Computed values

tetragonal TlCuMnN2 (P-4m2) | BLYP | DOS near EF (about ±0.2 eV): 0.446 states/eV per atom | spin polarisation in the vicinity of the Fermi level: 54.22 % | largest on-site spin moment: 3.038 μB